Li2Sn2Te3 (lithium tin telluride) (R-3m) by HSE06+D3 → static εr 88
stibioclaudetite (SbAsO3) by r2SCAN+D4 → static εr 9